Computed values

Formula	Space group	System	Theory	Result
O5 Ti4	I4/m	wavelength: 633, thickness: 10	r²SCAN	redness a* -2; yellowness b* 3; chroma C* 3; share of sunlight that a flat surface absorbs 25 %; transmittance of daylight through a film 10 nm thick 45 %; width of the hyperbolic range of photon energy 0.12 eV
K1 Nb2 O6 Sr1	P4/mmm	-	r²SCAN+rVV10	formation energy -3.04 eV/atom